{"compound": "beta-Ga2O3", "space_group": "C2/m", "system": "Au on Ga's site, on the Ga site with 6 O neighbours at a mean 2.00 Å, net spin 1 μB at charge -1 and 0 μB at charge -2", "method": "DD-r2SCAN", "remark": "it has rearranged away from the named sites; the host also self-traps holes; such values missed their lab check", "E_em for hole capture at q = -2 (vertical, if radiative) [eV]": 2.59}
{"compound": "a single Pb adatom on monolayer h-BN", "method": "r2SCAN+rVV10", "remark": "this method missed its lab check on metal adatoms", "E_ads (vs. isolated atom, negative = bound) [eV]": -0.527}
{"compound": "alpha-quartz SiO2", "space_group": "P3221", "system": "C on O's site next to interstitial Cu, net spin 1 μB at charge 0 and 0 μB at charge -1, in a metastable form at charge -1", "method": "DD-r2SCAN", "offset ΔQ of the potential energy curve minima for charge states 0 and -1 [amu^½ Å]": 2.06, "largest atomic displacement between the 0 and -1 charge states [angstrom]": 0.23}
{"compound": "substitutional Mn on the Co sublattice at the Σ3 (112)[1-10] symmetric tilt boundary in fluorite CoSi2", "system": "segregant areal density 2.89 nm^-2", "method": "LDA + Landauer transport", "remark": "the same calculation in r2SCAN missed its lab check on pure metals' clean boundaries; the solute changed the boundary's structure; what a magnetic solute adds depends strongly on the functional; may not be converged", "spin-up areal resistance [fΩ m²]": 4.08, "spin-resolved specific resistance (spin down) [fΩ m²]": 4.56}
{"compound": "bare Rh(111)", "system": "ordered monolayer of the amine C6H7N (R-NH2 → RNH2*, R = phenyl), 4.6 molecules per nm², 2 per cell", "method": "optB88-vdW on rev-vdW-DF2 geometries", "remark": "this kind of calculation missed its lab check; such changes were mostly too negative; noisy by about 0.05 eV; not every molecule is bonded to the surface", "ΔWF upon coating [eV]": -1.86}
{"compound": "near-interface H interstitial in HfO2/Si(001)", "system": "d = 7.9 Å into Si, interface 2, lower Si (001)/HfO2, q = +1: bonded to 2 Si, q = -1: bonded to 1 Si", "method": "TASK", "remark": "one site in one model; a metastable level in HSE06; its depth differs with its charge; the same calculation in HSE06 missed its lab check", "energy of the 0/-1 charge transition level above the valence-band maximum of silicon [eV]": 0.65}
{"compound": "4H-silicon carbide", "system": "Ca incorporated on the Si sublattice (CaSi), 4H polytype, charge 0, spin 1, on the quasi-cubic site of Si, about Cs symmetry, nucleus: Si with 4 C at 1.86 to 1.91 Å, 1.86 Å from the atom with the most spin, mean of 4 alike", "method": "r2SCAN on HSE06 geometries", "∫(ρ↑ − ρ↓) dV over the atom's Voronoi cell [electrons]": 0.001}
{"compound": "Si vacancy near the interface in a Hf0.5Zr0.5O2/SiO2/Si(001) stack", "system": "site coordinated to 4 Si in the Si layer, 7.2 Å below its upper (001) interface with SiO2 (interface 1)", "method": "HISS", "remark": "one site in one model; a nearby site is lower; a lower state of another sort isn't counted; the same calculation in HSE06 missed its lab check", "U_eff = E(q+1) + E(q−1) − 2E(q) at q = +1 [eV]": 0.58}
{"compound": "zinc-blende aluminum arsenide", "system": "Cr incorporated on the Al sublattice (CrAl), defect charge -1, spin moment 4 μ_B, concentration 1·10²⁰ cm⁻³, RTA solution at T = 300 K, neglecting scattering by free electrons and holes", "method": "HSE06 (partly with r2SCAN force constants) + T-matrix and Boltzmann transport", "remark": "the same calculation in r2SCAN missed its lab check on dopants that give free carriers; the defect's scattering is probably a little low; leaves out scattering by the defect's spin or reorientation; from a small supercell, whose images affect the defect strongly; the force constants are rough", "cut-off frequency below which phonon modes account for 50% of the lattice heat conduction [THz]": 3.0, "phonon mean-free-path threshold below which 50% of heat conduction occurs [nm]": 54}
{"compound": "amorphous Al2O3 on amorphous InGaZnO4", "system": "O atom (bonded to 1 Ga at 1.91 Å, 1 Sn at 2.03 Å and 1 In at 2.14 Å; bonded to the added Sn; 1.5 Å into the amorphous InGaZnO4 from the interface) at Sn on Ga's site with added F (charge 0; 2.8 Å into the amorphous InGaZnO4 from the interface) in a stack", "method": "HSE", "remark": "one small model of the interface; includes a wider rearrangement of the stack", "ground-state intrinsic atomic orbital (IAO) charge on the oxygen atom [e]": -0.84}
{"compound": "Mg,Mo-codoped polar orthorhombic HfO2 (Pca2₁) with 3.12% Mg and 3.12% Mo on the cation sites", "system": "zero external stress, random alloy modelled by one Hf30MgMoO64 SQS", "method": "DFT-LDA", "tr(ε^S)/3 (static, relative)": 22.2, "static dielectric constant along the long a axis at fixed strain": 20.0, "constant-strain static dielectric constant, b-axis component": 24.2, "ε_33^S (static, polar axis c)": 22.3}
{"compound": "cubic BN (F-43m) with Ge on 3.12% of the N sites (2.7×10²¹ cm⁻³)", "system": "periodic array of neutral dopants, at the undoped r2SCAN lattice, site symmetry 3m, no spin-orbit coupling", "method": "LAK on r2SCAN geometries", "remark": "not checked against measurements; another form is close in energy, and other methods may prefer it", "valence-band shift ΔE_v relative to the undoped crystal, aligned at the host cores [eV]": -0.408, "band-unfolding weight of the VBM state [%]": 72, "Ge-projected weight of the valence-band edge [%]": 3.4, "minority-spin VBM minus majority-spin VBM [eV]": 0.065, "ΔE_C on doping (host-core aligned) [eV]": 0.005, "Bloch spectral weight of the CB edge [%]": 95}
{"compound": "amorphous multicomponent oxide with In, Ga and Zn cations in a mole ratio of 3:1:1", "system": "Zn atom (bonded to 5 O; 3.92 Å from the defect) at an O vacancy with one H 2.1 Å away (charge -1; as H on metal; the missing O was bonded to 1 In and 3 Zn; the metals nearest to the vacant site are Zn at 1.6 Å, Zn at 1.9 Å, In at 2.0 Å, Zn at 2.7 Å and Zn at 3.3 Å)", "method": "r²SCAN", "remark": "not checked against measurements; a learned potential made the glass; it may ionize in a larger cell; metals trap two of the electrons, and in HSE06 such forms are almost never as stable as charge +1; without the cell's charged background, about 0.2 eV higher per unit of positive charge; with the core hole its sign may differ", "initial-state ΔBE(Zn 1s) vs. the Zn mean in the defect-free film [eV]": -0.22, "defect-induced initial-state shift in the Zn 1s binding energy of the same atom [eV]": 0.04}
{"compound": "indium zinc oxide (amorphous, 2 In per 1 Zn)", "system": "In atom (bonded to 6 O; 2.44 Å from the defect) at interstitial H (charge -1; as a hydroxyl; nearest metals In at 2.4 Å, In at 2.5 Å, In at 2.6 Å, Zn at 2.6 Å and In at 2.9 Å)", "method": "LAK on r2SCAN geometries", "remark": "such values missed their lab check, which had only other elements; a learned potential made the glass; the structure isn't a minimum in HSE06; it may ionize in a larger cell; metals trap two of the electrons, and in HSE06 such forms are almost never as stable as charge +1; includes a lasting rearrangement of the glass", "C_Q(¹¹⁵In) [MHz]": -88}
{"compound": "alpha-Al2O3", "space_group": "R-3c", "system": "Ca on Al's site next to F on O's site, charge +2, spin 1, about C1 symmetry, nucleus: Ca with 1 F at 2.10 Å and 5 O at 2.14 to 2.28 Å, part of the defect, 4.06 Å from the atom with the most spin", "method": "DD-PBE0 on HSE06 geometries", "remark": "the sign means little, as η is near 1", "⁴³Ca quadrupolar coupling constant C_Q [MHz]": 1.88}
{"compound": "an N vacancy near the interface of Si2N2O on Si(001)", "system": "0.2 Å into the Si from interface 1, at a site bonded to 3 Si", "method": "HSE", "remark": "one site in one model; the defect moves or rebonds away from this site; this method missed its lab check; includes rebonding", "unrelaxed charge transition level (0 → +1, initial-state geometry) with respect to the valence band top of Si [eV]": -0.12, "energy gained by relaxing the defect in charge state +1 from the geometry of charge state 0 [eV]": 0.78, "total mass-weighted displacement, +1/0 [amu^½ Å]": 10.7}
{"compound": "gas-phase dissociative ionization e⁻ + PdCl2(cod) → PdCl2 + cod⁺ + 2 e⁻", "system": "cod: 1,5-cyclooctadiene", "method": "PBE0-D3(BJ)//ωB97X-D3(BJ)", "remark": "not checked against measurements", "E_th (thermochemical, 0 K) [eV]": 11.03}
{"compound": "reaction SiH3N(CH3)2* → SiH2N(CH3)2* + H* on Si-terminated PtSi(011) (axes b < a < c) precovered with 3.8 CH3 per nm²", "system": "periodic surface cell of 1.58 square nanometres", "method": "harmonic transition-state theory on r2SCAN+rVV10//rev-vdW-DF2", "remark": "the same calculation in rev-vdW-DF2 missed its lab check on clean surfaces' barriers; may be too fast, as any rise to the separated fragments isn't counted", "log10 of the forward rate constant in s⁻¹ at 200 °C": 8.4, "log10 of the forward rate constant in s⁻¹ at 300 °C": 9.1, "log10 of the forward rate constant in s⁻¹ at 400 °C": 9.5}
{"compound": "N2H4* on dmbd-precovered Ru(10-15) (1.2 dmbd/nm²)", "system": "1.69 nm² cell, dmbd: 2,3-dimethylbutadiene", "method": "rev-vdW-DF2", "Bader charge on the adsorbate (net) [e]": 0.15, "work function change upon adsorption, ΔΦ [eV]": -0.52, "largest harmonic frequency of the adsorbed species [cm-1]": 3403}
{"compound": "cubic yttrium oxide", "system": "Ca incorporated on the Y sublattice next to F incorporated on the O sublattice (CaY–FO), charge +1, spin 1/2, on the Y site with 6 O at a mean 2.28 Å, about C1 symmetry, nucleus: O with 4 Y at 2.22 to 2.38 Å, 2.97 Å from the atom with the most spin", "method": "HSE", "local p-channel spin population (PAW-sphere projection) [electrons]": 0.044}
{"compound": "H_i in a-InGaSnZnO (In:Ga:Sn:Zn = 2:1:1:2)", "system": "realization no. 4 of the 145-atom cell, electron chemical potential at the CBM, atomic reference ½H2", "method": "HSE", "remark": "a learned potential made the glass; not checked against measurements", "E_form (q = +1, most stable site) [eV]": -1.32, "defect formation energy at the lowest-energy site (q = -1, only the hydride counted for q = -1) [eV]": 0.96, "defect formation energy at the lowest-energy site (q = -1, OH beside two trapped electrons) [eV]": 0.32}
{"compound": "zinc-blende gallium phosphide", "system": "Ta incorporated on the Ga sublattice (TaGa), charge 0, spin 1, about Td symmetry, nucleus: P with 3 Ga at 2.37 Å and 1 Ta at 2.42 Å, 2.42 Å from the atom with the most spin, mean of 4 alike", "method": "HSE", "remark": "the isotropic part lacks core polarization", "A_iso(³¹P) [MHz]": -54.1, "axial hyperfine parameter b of phosphorus-31 (with A∥ = a + 2b) [MHz]": -1.73}
{"compound": "Si0.5Ge0.5(100)-(2×1), with one H on each dimer atom", "system": "etch step (*Ge)2(*SiH)Ge• + Br2(g) → (*Ge)2(*SiH)GeBr + Br(g) (the dangling bond taking Br from Br2), 1.22 nm² cell", "method": "r2SCAN+rVV10", "remark": "this method missed its lab check on barriers; a higher saddle may lie on the way; no saddle was found; one random arrangement of the alloy; semilocal DFT tends to lower or remove radicals' barriers", "energy barrier measured from the path's initial state [eV]": 0.00}
{"compound": "AlAs (F-43m) with Cd replacing 3.12% of the Al atoms (6.8×10²⁰ cm⁻³)", "system": "periodically doped with neutral impurities, r2SCAN cell parameters from before doping, excluding SOC", "method": "r²SCAN", "remark": "not checked against measurements", "valence-band shift ΔE_v relative to the undoped crystal, aligned at the host cores [eV]": 0.142, "band-unfolding weight of the VBM state [%]": 82, "Cd-projected weight of the valence-band edge [%]": 5.2, "ΔE_C on doping (host-core aligned) [eV]": 0.056, "Bloch spectral weight of the CB edge [%]": 98, "cadmium character of the conduction band edge [%]": 1.4}
{"compound": "B2 ruthenium aluminide", "space_group": "Pm-3m, no. 221", "system": "S incorporated on the Ru sublattice (SRu)", "method": "RPBE", "remark": "not checked against measurements", "relaxation volume [Å3]": 5.3, "rate of change of formation energy with (001) in-plane biaxial tensile strain [meV/%]": -68, "dE_f/dε (uniaxial stress ∥ [100], tensile ε > 0) [meV/%]": -23}
{"compound": "amorphous multicomponent oxide with In, Ga and Zn cations in a mole ratio of 1:3:2", "system": "O atom (neighbours Ga at 1.91 Å (which has 5 O), Ga at 1.92 Å (4 O), Zn at 1.97 Å (4 O), Ga at 2.28 Å (5 O); 3.67 Å from the defect) at interstitial H (charge -1; as H on metal; nearest metals Ga at 1.8 Å, Zn at 1.8 Å, Zn at 2.8 Å, In at 2.9 Å and Ga at 3.1 Å)", "method": "r2SCAN ΔSCF", "remark": "not checked against measurements; a learned potential made the glass; usually not the lowest form at this charge; without the cell's charged background, about 0.2 eV higher per unit of positive charge", "XPS chemical shift ΔE_b of the O 1s level relative to its mean in the defect-free film [eV]": -0.59}
{"compound": "hydrogen interstitial (H_i) in a-In-Ga-Mg-O with In:Ga:Mg = 1:1:1", "system": "defect charge -1, H lying 2.46 Å from the closest O and bound to Ga at 1.76 Å and to Mg at 2.08 and 2.17 Å", "method": "r²SCAN", "remark": "a learned potential made the glass; this method's wavenumbers just missed their lab check", "highest harmonic wavenumber of H [cm-1]": 1340, "net Bader charge of H [e]": -0.63}
{"compound": "AlH on Al-terminated ZrAl3(110) with the ZrAl₃-type (D0₂₃) structure", "method": "rev-vdW-DF2", "remark": "this method missed its lab check", "energy of formation from Al(s) and H2(g) [eV]": -0.05}
{"compound": "gas-phase SiH2Cl2 addition to Ta((CH3)3CN)(N(CH3)2)3 forming Ta(SiH2ClNC(CH3)3)(N(CH3)2)3Cl", "method": "transition-state theory with Eckart tunneling on r2SCAN-D4//ωB97X-D3(BJ)", "remark": "not checked against measurements; overstated, as the saddle lies below the reactants; may be far slower at low pressure", "log₁₀[k_∞(100 °C)/(cm³ molec⁻¹ s⁻¹)]": -16.9, "log₁₀[k_∞(200 °C)/(cm³ molec⁻¹ s⁻¹)]": -16.8, "log₁₀[k_∞(300 °C)/(cm³ molec⁻¹ s⁻¹)]": -16.7, "log₁₀[k_∞(400 °C)/(cm³ molec⁻¹ s⁻¹)]": -16.6}
{"compound": "the gas-phase dissociative ionization e⁻ + Fe(dmbd)(CO)3 → Fe(dmbd)(CO)2⁺ + CO + 2 e⁻", "system": "dmbd: 2,3-dimethylbutadiene", "method": "B2GP-PLYP-D3(BJ)//ωB97X-D3(BJ)", "remark": "not checked against measurements; the double hybrid and the other functionals disagree; a ground state's spin is unsure", "E_th (thermochemical, 0 K) [eV]": 9.71}
{"compound": "a-InGaZnO4 obtained at a quenching rate of 3 K ps⁻¹", "system": "O atom (neighbours Ga at 1.83 Å (which has 4 O), Zn at 2.11 Å (5 O), In at 2.24 Å (6 O), In at 2.33 Å (6 O)), sample 6, generated by quenching, no defect introduced", "method": "r2SCAN ΔSCF", "remark": "not checked against measurements; a learned potential made the glass", "XPS chemical shift ΔE_b of the O 1s level relative to its mean in the defect-free film [eV]": -0.06}
{"compound": "H/Si(110) at a coverage of one H on every top-layer Si atom", "system": "etch step Br2(g) → Br (held as an anion, near the surface but with no covalent bond to it) + Br (on a further Si and its neighbour Si), with the surface's Si-Si parted (the first reaction of Br2 near the Si-Si chain bond of (*Si)(*SiH)2SiBr), lateral cell size: 1.25 nm²", "method": "rev-vdW-DF2//r2SCAN+rVV10", "remark": "r2SCAN+rVV10 missed its lab check on barriers; a lower path may exist; another bond may react more easily", "energy barrier from the adsorbed reactants to the transition state [eV]": 0.71, "transition-state energy relative to the separated reactants [eV]": 0.33, "backward barrier [eV]": 0.18, "E_a,overall (largest value of later-state energy minus earlier-state energy) [eV]": 0.71}